First-principles data

formula	space group	case	theory	crystal density [g/cm^3]	⟨d_NN⟩ [Å]
CrCaLiF6	P-31c	ferromagnetic (0001) sheets with alternating magnetization	GGA-PBEsol	3.236	1.960